DFT results

O9P4 [Pm]; r2SCAN; formation energy -2.00 eV per atom
Ag5Te4Tl [I-4m2], no spin; r2SCAN; V/N 27.8 Å³ per atom
SiS2 [P42/nmc]; HSE06; calculated E_g^dir 2.96 eV
ordered Ba0.5Ca0.5TiN2 [P4mm]; r2SCAN; formation energy -1.53 eV per atom
FK4NbSe4 [P-43m]; r²SCAN with independent particles and HSE06's gap, at 589 nm; birefringence Δn at 589 nm for a photon energy below the direct gap 0.000; n at 589 nm (for ħω < direct E_g) 2.16
Ca2La2Sb3 [I213]; r2SCAN; density 5.32 g/cm3; ΔE vs. competing phases 50 meV atom⁻¹; atomization energy per atom 4.10 eV per atom; electronic DOS g(E_F) 0.63 per eV per atom
Li4AlB6 [P-6m2]; r2SCAN; magnetization M 0.00 μB/atom
NPoY2 [R-3m]; r²SCAN+rVV10; V/N 21.7 Å³ per atom